[r2SCAN+rVV10] Sc3AsTe3 in P2_1/m, 600 K: lattice thermal conductivity κ_L = 2.2 W m⁻¹ K⁻¹, lattice thermal conductivity κ_pure of isotopically pure material = 2.2 W m⁻¹ K⁻¹, lattice thermal conductivity at a grain size of 100 nm = 1.6 W m⁻¹ K⁻¹, lattice contribution to the thermal diffusivity = 1.4 mm²/s, volumetric specific heat at constant volume = 1.54 MJ/(m³ K), heat-capacity-weighted mean anharmonic linewidth relative to frequency (%) = 2.6
[r2SCAN+rVV10] Ca3Se2S in Immm, 600 K: a-axis phonon thermal conductivity κ_ph = 5.3 W m⁻¹ K⁻¹, κ_L along b = 6.1 W m⁻¹ K⁻¹, lattice thermal conductivity along the c axis = 4.7 W m⁻¹ K⁻¹
[r²SCAN] monoclinic NiP2 in C2/c, 300 K: a-axis phonon thermal conductivity κ_ph = 34 W m⁻¹ K⁻¹, κ_L along b = 50 W m⁻¹ K⁻¹, lattice thermal conductivity along the c axis = 58 W m⁻¹ K⁻¹
[r²SCAN] Li2AlO(BO3) in P21/c, at 600 K: a-axis phonon thermal conductivity κ_ph = 3.1 W m⁻¹ K⁻¹, κ_L along b = 4.7 W m⁻¹ K⁻¹, lattice thermal conductivity along the c axis = 3.6 W m⁻¹ K⁻¹